DFT results

## Mo (space group Im-3m), randomly placed interstitial C atoms, 3.0 per 100 lattice sites
GGA-PBEsol results
typical C–C nearest-neighbor distance: 4.76 Å
typical separation of C from its nearest Mo neighbour: 1.97 Å
typical Mo–Mo nearest-neighbor distance: 2.67 Å

## gas-phase ion-pair formation e⁻ + InMe(OH) → InMe⁺ + OH⁻ + e⁻
B2GP-PLYP-D3(BJ)//ωB97X-D3(BJ) results
remark: not checked against measurements
thermodynamic threshold (T = 0 K): 8.00 eV

## a 6-atom Mo cluster on bare TiN(100), lowest heaped or upright form
r2SCAN+rVV10 results
shortest Mo-Mo distance in the cluster: 2.17 Å
d_min(N_surf): 2.04 Å
net atomic charge summed over the cluster, Bader method: 0.23 e
cluster-projected net spin moment, Hirshfeld scheme: 0.0 Bohr magnetons
metal–support adhesion energy of the whole cluster, with the free cluster held in its adsorbed shape (positive if bound): 11.00 eV

## single layer of Ga₂S₃ adopting an α-In₂Se₃-type lattice, at +2% biaxial strain, in a form with sixfold metals and the middle anion moved along a lattice vector, on the polar form's lattice
DFT-LDA results
remark: not checked against measurements
energy measured from that of the polar configuration: 107.76 meV per 5-atom cell

## 4H-SiC, complex formed by a carbon vacancy and a carbon vacancy, kk configuration on C sites, total magnetic moment 1 μ_B for q = +1 and 0 μ_B for q = 0
HISS results
remark: this method missed its lab check
E(0/+) - E_VBM: 2.02 eV
donor ionization energy (0/+): 1.66 eV

## Si(111), with one F on each top Si atom, etch step (*Si)SiF3 + *Si-F → *Si + *Si + SiF4(g) (SiF4 leaving, with a neighbour's F; once the site has reacted with 2 F2), 1.15 nm² cell
transition-state theory on rev-vdW-DF2//r2SCAN+rVV10 results
remark: r2SCAN+rVV10 missed its lab check on barriers; an adsorbed atom starts beneath the surface
log10[k(25 °C)/s⁻¹] for crossing the barrier: -1.8
log10[k(250 °C)/s⁻¹] for crossing the barrier: 4.7
log10[k(600 °C)/s⁻¹] for crossing the barrier: 8.2

## gas-phase dissociative ionization e⁻ + TiCl3(NEt2) → TiCl3 + NEt2⁺ (rearranged) + 2 e⁻
B2GP-PLYP-D3(BJ)//ωB97X-D3(BJ) results
remark: not checked against measurements
thermodynamic threshold (T = 0 K): 8.50 eV

## the gas-phase ion-pair formation e⁻ + WO2(NH2) → WO(NH2)⁺ + O⁻ + e⁻
ωB97M-V//ωB97X-D3(BJ) results
remark: not checked against measurements; a ground state's spin is unsure
thermodynamic threshold (T = 0 K): 13.63 eV

## wurtzite AlN with Li on 4.17% of the cation sites and Ti on 8.33% of the cation sites, stress-free, one quasi-random Al42Ti4Li2N48 cell
HSE results
static relative permittivity ε_r normal to c at constant strain: 8.50
static k value along c at fixed strain: 10.46

## gaseous Mo(O)Me⁺, triplet, cation of: methyloxomolybdenum
ωB97X-D3(BJ) results
Mo–O distance: 1.614 Å
Mo–C distance: 2.065 Å
∠C–Mo–O: 111 °

## wurtzite AlN with B on 8.33% of the cation sites, (0001) film at +3% biaxial strain, one quasi-random Al44B4N48 cell
r2SCAN+rVV10 results
remark: this method missed its lab check
k_t²: 14.3 %

## Ir(111) surface with a 1/4 ML (2×2) oxygen overlayer in fcc hollow sites, Se atom (bonded to 2 H, and to Ir of the surface) of intact adsorbed H2Se, adsorbed at an areal density of 0.98/nm²
PBEsol ΔSCF on r2SCAN+rVV10 geometries results
remark: its lab check passed, but had no case like this; its calibration, in a metal, may not carry over
Se 3d5/2 binding energy (referenced to the Fermi level, calibrated to one measured line): 55.77 eV

## non-crystalline In–Ga–Zn oxide with [In]:[Ga]:[Zn] = 4:1:1, In atom (with a share of the trapped electrons; neighbours O at 2.07, 2.11 and 2.16 Å; nearest metal In at 2.69 Å; 4.13 Å from the defect) at interstitial H (charge -1; as a hydroxyl; nearest metals In at 2.4 Å, In at 2.4 Å, In at 2.5 Å, In at 2.9 Å and Ga at 3.0 Å)
HSE06 on r2SCAN geometries results
remark: such values missed their lab check, which had only other elements; a learned potential made the glass; metals trap two of the electrons, and in HSE06 such forms are almost never as stable as charge +1; includes a lasting rearrangement of the glass
¹¹⁵In C_Q: -305 MHz
η (EFG): 0.55

## 2H-MoS2 (space group P63/mmc), C on S's site next to a vacancy of S, 2H polytype, at the measured lattice, charge 0, atom: Mo with 1 C at 1.96 Å and 4 S at 2.38 Å, 2.0 Å from the defect
PBEsol ΔSCF on r2SCAN geometries results
remark: such values missed their lab check, which had only other elements
ΔE_B(Mo 3d) relative to the perfect crystal: -0.21 eV

## zinc- and zirconium-codoped wurtzite GaN, with 8.33% and 8.33% of cation sites occupied, respectively, (0001) film, ε_xx = ε_yy = 0%, single SQS cell (Ga₄₀Zn₄Zr₄N₄₈)
DFT-LDA results
remark: not checked against measurements
v_L along c at constant D: 7.53 km s⁻¹

## fluorinated monoclinic ZrO2(-111), with 18.0 F per nm², band of the Zr-F stretch of F bonded to two Zr (mixed with the antisymmetric Zr-F stretch of F bonded to three Zr; skeletal bend at Zr bonded to five F and three O; 6 modes per cell), cell area 1.3 nm²
r2SCAN+rVV10 results
remark: such values missed their lab check in r2SCAN+rVV10; less sure, as it couples to atoms that were held
harmonic freq. (intensity-weighted avg.): 538 cm^-1

## a shorted capacitor of polar (Pca21) ZrO2 (001) between Ti-ended TiN(111) electrodes, 6 cation planes thick, rock-salt TiN strained to fit the film, abrupt single-domain model, polarization counted from cubic fluorite, planes counted from the interface that the polarization points away from
r2SCAN+rVV10 results
remark: not checked against measurements
cation–anion polar displacement along the film normal in cation plane 2: 0.21 Å
cation–anion polar displacement along the film normal in cation plane 3: 0.23 Å
cation–anion polar displacement along the film normal in cation plane 4: 0.22 Å
cation–anion polar displacement along the film normal in cation plane 5: 0.22 Å

## O vacancy in the vicinity of the a-In₃GaZn₂O₈/a-HfO₂ interface, 0.0 Å into the amorphous HfO2 from interface 2, total charge 0, reaction: the O vacancy + H2 → 2 H on its cations
HISS results
remark: one path at one site in one model; may include a change elsewhere in the stack; not checked against measurements
apparent activation energy relative to the separated neutral site and gas-phase H₂: 0.99 eV
E_FS − E(site⁰) − E(H₂, gas): -0.16 eV

## 4H-SiC(0001̄) with an adlayer of H, neutral P atom on C's site, 0.98 nm² supercell
HSE06-D3(BJ)//r2SCAN+rVV10 results
remark: a state is metallic, and so sensitive to the k-mesh; its electronic state is in doubt; its k-points omit Γ, so the gap may be too wide
calculated gap of the thin slab with its surface states (with P in the third atomic layer): 0.00 eV
calculated gap of the thin slab with its surface states (with P in the fifth atomic layer): 0.00 eV

## amorphous Si3N4 with 4.3 NH2 and 4.3 NH per nm², reaction N-H* + Hf(OtBu)4 → N-Hf(OtBu)3* + tBuOH (Hf(OtBu)4 = tetrakis(tert-butoxo)hafnium) at a full inhibitor layer of acetylacetone (enol) (bound by Hacac + NH2* → C5H7O2* + NH3; 3.4 per nm²), less one molecule per cell,, 1.16 nm² cell
r2SCAN+rVV10 results
remark: one patch of a glass that a learned potential made; the slab has a lower form
reacting H···O separation at the transition state: 1.06 Å
reacting Hf···N separation at the transition state: 2.92 Å
reacting N···H separation at the transition state: 1.59 Å
reacting Hf···O separation at the transition state: 2.17 Å

## gas-phase electron-impact dissociative ionization e + FeF(CO)₄ → FeF(CO)₃⁺ + CO + 2e
r2SCAN-D4//ωB97X-D3(BJ) results
remark: not checked against measurements
thermodynamic threshold (T = 0 K): 9.55 eV

## elementary step CH₂NH₂* → CHNH₂* + H* at the Co/Si-terminated (110) surface of CoSi₂
harmonic transition-state theory on r2SCAN+rVV10//rev-vdW-DF2 results
remark: the same calculation in rev-vdW-DF2 missed its lab check on barriers
lg(k_fwd/s⁻¹) at 200 °C: 3.3
lg(k_fwd/s⁻¹) at 300 °C: 5.0
lg(k_fwd/s⁻¹) at 400 °C: 6.2
log10 of the site-normalized backward rate constant in s⁻¹ at unit coverages, 300 °C: 5.9

## amorphous HfO₂ surface with an OH density of 6.7 nm⁻², tetrakis(dimethylamido)hafnium adsorbed on a full inhibitor layer of pivalic acid (bound by tBuCOOH + OH* → C5H9O2* + H2O; 3.3 per nm²), 1.19 nm² supercell
transition-state theory on ωB97M-V//r2SCAN+rVV10 results
remark: not checked against measurements; one patch of a glass that a learned potential made; with estimated vibrations
log10 of the first-order rate constant for molecular desorption in s⁻¹ at 150 °C: 11.8

## non-crystalline In–Ga–Zn oxide with [In]:[Ga]:[Zn] = 1:1:4, O atom (neighbours Ga at 1.83 Å (which has 4 O), Ga at 1.94 Å (5 O), Zn at 1.96 Å (4 O)), quenched sample no. 2, free of defects, convolved with a 1 eV broadening function, energies calibrated on the observed peak of ZnO
r2SCAN with half a core hole results
remark: not checked against measurements; a learned potential made the glass
O K-edge XAS peak cross-section (1st of 2 peaks): 0.89 Mb
O K-edge XAS peak cross-section (peak 2 of 2): 1.12 Mb

## Mo-Pt compound MoPt (space group No. 51), DFT-r2SCAN optimised structure, b_0 < a_0 < c_0
HSE results
ballistic conductance per unit area across the (111) plane: 0.772 ×10¹⁵ S/m²

## gas-phase oxidative-addition pathway from Co(CO)₃ + H₂O to CoH(OH)(CO)₃
ωB97X-D3(BJ) results
Hirshfeld charge on Co in the product: 0.04 e

## polar Pca2₁ phase of ZrO₂ with 3.12 cat.% Ni and compensating vacancies on 1.56% of O sites, zero external stress, single Zr₃₁NiO₆₃ SQS cell, lowest-lying free (unconstrained) switching path found, 32-f.u. cell
r2SCAN+rVV10 results
remark: not checked against measurements; its saddle is one of uniform reversal
polarization switching barrier: 31.3 meV per formula unit

## reaction MoH2Cp2* + H* → MoH2(Cp)* + CpH* on Si-terminated hexagonal MoSi2(10-11)
RPBE//rev-vdW-DF2 results
remark: this method puts whole depositions too far uphill
reaction energy with each species adsorbed separately: -1.70 eV

## [In(NO₃)(H₂O)₅]2+ in water, octahedral, singlet, ligand bound by 1 O; ligand, in any protonation state: nitrate
ωB97M-V/SMD//B3LYP-D4 with 12 explicit outer waters results
total IAO charge of the explicit outer hydration shell: 0.78 e

## gaseous As(iPr)Cl2, name: dichloro(isopropyl)arsine
ωB97M-V//ωB97X-D3(BJ) results
remark: not checked against measurements
adiabatic ionization energy: 9.04 eV
AEA: 1.41 eV
vertical photodetachment energy of the anion: 3.38 eV

## reduced-density amorphous InGaZnO₄ (ρ = 5.24 g cm⁻³), H atom (neighbours Ga at 1.64 Å (which has 3 O), Ga at 1.90 Å (3 O); nearest O at 2.71 and 2.73 Å) at an O vacancy holding two H (charge +2; as one H on metal and a hydroxyl; the missing O was bonded to 2 Ga and 1 Zn; nearest metals Ga at 1.7 Å, Ga at 1.9 Å, In at 4.0 Å, Ga at 4.0 Å and Zn at 4.2 Å)
LAK on r2SCAN geometries results
remark: such values missed their lab check, which had only other elements; a learned potential made the glass
C_Q (e²qQ/h) of ²H: 0.081 MHz
η (EFG): 0.15

## nitrogen segregated at the Ru(0001)∥Ta-terminated WC-type TaN(0001) coincidence interface, solute coverage 1 atom per 1.01 nm², 16:13 coincidence cell, 13.9° rotation, TaN strained 2.2% and 2.2%
RPBE results
remark: the same calculation in r2SCAN missed its lab check; an idealized interface, with no sites tried inside the TaN; the conductor would break within itself first
Rice-Wang change in cleavage work per impurity atom (negative when embrittling), impurity left on the TaN side of the cleaved interface: -1.83 eV